{"compound": "La₂AlSi", "space_group": "Amm2, orthorhombic", "method": "MACE-MPA-0 (machine-learned potential)", "lowest optical-branch frequency at the BZ center (negative for an imaginary mode) [cm-1]": 69.80}